{"compound": "ordered GaTe₀.₅Se₀.₅", "system": "Sb at the Te position in a sheet, in-plane strain ε_xx = ε_yy = +0.5%, 25% Sb", "method": "PBE", "remark": "doubtful", "electron work function [eV]": 5.64}